1. Na₂HgSiSSe₃ (Cm, No. 8), with the lattice vectors of Ag₂HgSiSSe₃: hybrid DFT (HSE06) mean distance to the nearest neighbour 2.348 Å, mean distance from the Na site to its 4 nearest neighbours 2.687 Å
2. Ca2W2N5 (C2/m), +1.5% shear strain between [010] and [001]: DFT (r2SCAN) mean distance to the nearest neighbour 1.973 Å, shortest distance from W to its first shell of neighbours 1.778 Å, longest distance from W to its first shell of neighbours 2.134 Å